1. CrF6Tl (R-3, no. 148), (0001)-plane biaxial strain: +0.75%: PBEsol net spin moment 0.4 μ_B/atom